Calculations on ReRb2Cl6(111) surface in Fm-3m (film thickness 11.5 Å) with r2SCAN (remark: not the ground state) yield an ionization potential (IP) of 5.81 eV.
With r²SCAN+rVV10, we obtain for a neutral Nb vacancy in NbPtB in Cmcm (30-atom cell) a N(E) within ~0.4 eV of EF of 0.440 states/eV per atom.